DFT results

formula  symmetry  method  result
PtCu3  I4/mmm, no. 139  r2SCAN  mean Bader charge (Pt) -0.69 e; mean Bader charge (Cu) 0.23 e
Ir2NiGe  Fmmm, no. 69  r2SCAN  mean Bader charge (Ir) -0.45 e; mean Bader charge (Ni) 0.21 e; mean Bader charge (Ge) 0.68 e